{"compound": "FeZrC", "space_group": "P-62m, #189", "method": "DFT-r2SCAN", "formation energy from the elements [eV atom⁻¹]": -0.24}
{"compound": "NH4OCl", "space_group": "P21/c, #14", "method": "r2SCAN+rVV10", "first-neighbor distance r(H–O) [Å]": 1.00, "first-neighbor distance r(N–H) [Å]": 1.04, "first-neighbor distance r(H–Cl) [Å]": 2.04}